Simulation summary

## amorphous oxide with a metal composition of In:Ga:Zn = 10:1:1, O atom (neighbours In at 2.07 Å (which has 5 O), In at 2.19 Å (5 O), In at 2.19 Å (6 O)), quenched structure 5, no defects, broadening of 1 eV, energy axis shifted so the ZnO peak matches experiment
r2SCAN with a full core hole results
remark: such values missed their lab check; a learned potential made the glass
O K-edge XANES onset energy at σ = 0.25 Mb: 531.14 eV
centroid energy of the O K-edge absorption spectrum between 528 and 548 eV: 538.03 eV
location of the 1st of 3 maxima in the O K-edge absorption cross-section: 532.6 eV
absorption peak position E_peak at the O K edge (peak 2 of 3): 535.9 eV
O K-edge XANES peak position (peak 3 of 3): 538.7 eV

## amorphous In-Ga-Zn oxide (In:Ga:Zn = 2:1:1), O atom (neighbours Ga at 1.85 Å (which has 4 O), Zn at 1.99 Å (4 O), In at 2.12 Å (6 O), In at 2.33 Å (5 O)), defect-free, quenched sample 5, 1 eV broadening, energy scale calibrated to ZnO's measured peak
r2SCAN with a full core hole results
remark: such values missed their lab check; a learned potential made the glass
O K-edge XANES onset energy at σ = 0.25 Mb: 532.60 eV
centroid energy of the O K-edge absorption spectrum between 528 and 548 eV: 538.70 eV
location of the 1st of 2 maxima in the O K-edge absorption cross-section: 534.3 eV
absorption peak position E_peak at the O K edge (peak 2 of 2): 538.2 eV

## amorphous In-Ga-Zn oxide (In:Ga:Zn = 2:1:3), O atom (neighbours Ga at 1.82 Å (which has 4 O), Zn at 1.97 Å (4 O), In at 2.19 Å (5 O)), defect-free, quenched sample 4, 1 eV broadening, energy scale calibrated to ZnO's measured peak
LAK with a full core hole on r2SCAN geometries results
remark: such values missed their lab check; a learned potential made the glass
O K-edge XANES onset energy at σ = 0.25 Mb: 531.57 eV
centroid energy of the O K-edge absorption spectrum between 528 and 548 eV: 538.39 eV
location of the 1st of 4 maxima in the O K-edge absorption cross-section: 532.8 eV
absorption peak position E_peak at the O K edge (peak 2 of 4): 537.2 eV
O K-edge XANES peak position (peak 3 of 4): 544.0 eV
position of the 4th of 4 absorption peaks at the O K edge: 546.1 eV

## amorphous In-Ga-Zn oxide (In:Ga:Zn = 1:1:2), O atom (neighbours Ga at 1.86 Å (which has 4 O), Zn at 2.07 Å (4 O), Zn at 2.19 Å (4 O), In at 2.20 Å (5 O); 2.89 Å from the defect) at an O vacancy (charge 0; the missing O was bonded to 1 In, 1 Ga and 2 Zn; nearest metals Zn at 1.8 Å, In at 1.9 Å, Zn at 1.9 Å, Ga at 2.5 Å and Zn at 3.4 Å), 1 eV broadening, energy scale calibrated to ZnO's measured peak
r2SCAN with half a core hole results
remark: such values missed their lab check; a learned potential made the glass
O K-edge XANES onset energy at σ = 0.25 Mb: 532.28 eV
centroid energy of the O K-edge absorption spectrum between 528 and 548 eV: 538.18 eV
location of the 1st of 2 maxima in the O K-edge absorption cross-section: 534.1 eV
absorption peak position E_peak at the O K edge (peak 2 of 2): 536.9 eV

## amorphous In-Ga oxide (In:Ga = 1:1), O atom (neighbours Ga at 1.87 Å (which has 4 O), In at 2.22 Å (6 O), In at 2.23 Å (5 O), In at 2.45 Å (6 O)), defect-free, quenched sample 5, 1 eV broadening, energy scale calibrated to ZnO's measured peak
LAK with a full core hole on r2SCAN geometries results
remark: such values missed their lab check; a learned potential made the glass
O K-edge XANES onset energy at σ = 0.25 Mb: 531.94 eV
centroid energy of the O K-edge absorption spectrum between 528 and 548 eV: 538.49 eV
location of the 1st of 4 maxima in the O K-edge absorption cross-section: 533.6 eV
absorption peak position E_peak at the O K edge (peak 2 of 4): 535.8 eV
O K-edge XANES peak position (peak 3 of 4): 537.7 eV
position of the 4th of 4 absorption peaks at the O K edge: 547.4 eV

## amorphous oxide with a metal composition of In:Ga:Zn = 3:1:1, mean spectrum of 8 random O atoms, quenched structure 7, no defects, broadening of 1 eV, energy axis shifted so the ZnO peak matches experiment
LAK with a full core hole on r2SCAN geometries results
remark: such values missed their lab check; a learned potential made the glass
O K-edge XANES onset energy at σ = 0.25 Mb: 531.81 eV
centroid energy of the O K-edge absorption spectrum between 528 and 548 eV: 538.49 eV
O K-edge NEXAFS peak energy (sole peak): 533.9 eV

## amorphous In-Ga-O with In:Ga = 3:1, O atom (neighbours In at 2.05 Å (which has 4 O), In at 2.14 Å (6 O), In at 2.22 Å (6 O), In at 2.51 Å (6 O)), quenched structure 7, no defects, broadening of 1 eV, energy axis shifted so the ZnO peak matches experiment
r2SCAN with a full core hole results
remark: such values missed their lab check; a learned potential made the glass
O K-edge XANES onset energy at σ = 0.25 Mb: 531.51 eV
centroid energy of the O K-edge absorption spectrum between 528 and 548 eV: 537.89 eV
location of the 1st of 3 maxima in the O K-edge absorption cross-section: 533.9 eV
absorption peak position E_peak at the O K edge (peak 2 of 3): 537.2 eV
O K-edge XANES peak position (peak 3 of 3): 541.0 eV

## amorphous Ga-Zn-O with Ga:Zn = 2:1, O atom (neighbours Ga at 1.83 Å (which has 4 O), Zn at 1.89 Å (3 O), Zn at 2.06 Å (4 O); 3.32 Å from the defect) at an O vacancy (charge 0; the missing O was bonded to 2 Ga and 1 Zn; nearest metals Ga at 1.2 Å, Ga at 1.5 Å, Zn at 2.7 Å, Ga at 3.5 Å and Zn at 3.6 Å), broadening of 1 eV, energy axis shifted so the ZnO peak matches experiment
r2SCAN with half a core hole results
remark: such values missed their lab check; a learned potential made the glass; includes a lasting rearrangement of the glass
O K-edge XANES onset energy at σ = 0.25 Mb: 532.14 eV
centroid energy of the O K-edge absorption spectrum between 528 and 548 eV: 538.85 eV
location of the 1st of 4 maxima in the O K-edge absorption cross-section: 533.5 eV
absorption peak position E_peak at the O K edge (peak 2 of 4): 535.1 eV
O K-edge XANES peak position (peak 3 of 4): 537.8 eV
position of the 4th of 4 absorption peaks at the O K edge: 542.4 eV